## Ti2GeSi3 in Pmm2
r2SCAN+SOC results
DOS within ~0.2 eV of E<sub>F</sub>: 0.433 states/eV per atom